## amorphous indium zinc oxide with an atomic In:Zn ratio of 5:1, O atom (bonded to 3 In and 1 Zn; 2.59 Å from the defect) at an O vacancy (charge 0; the missing O was bonded to 2 In and 1 Zn; nearest metals Zn at 1.7 Å, In at 2.1 Å, In at 2.5 Å, Zn at 2.7 Å and In at 3.0 Å)
LAK on r²SCAN geometries results
remark: such values missed their lab check; a learned potential made the glass; it may ionize in a larger cell
¹⁷O quadrupolar coupling constant C_Q: -1.24 MHz